First-principles data

- V$_{2}$TaGe$_{6}$ in C222: PBEsol energy of formation -0.27 eV/atom